Computed values

Q: What does vdW-DF-cx give for Ba₃Cu₄P₂ [P3̄m1, No. 164]?
A: The volume is 23.0 Å³/atom.

Task: estimate the r²SCAN result for Gd₈Si₄O₁₉ [P2₁, No. 4] (remark: the magnetic order is undecided).
Answer: largest atomic moment 6.87 μB, magnetisation 0.00 T and lead of parallel spins over the best other order -2 meV per magnetic atom

Q: What does r²SCAN give for the (331) surface of half-Heusler TiCoSb [F-43m] (no spin) (remark: may be polar)?
A: The surface energy is 2.08 J/m2.

Q: What does r²SCAN+U give for Ni₆Sc₂O₉ [P3̄1m, No. 162]?
A: The net moment is 0.00 μB/atom.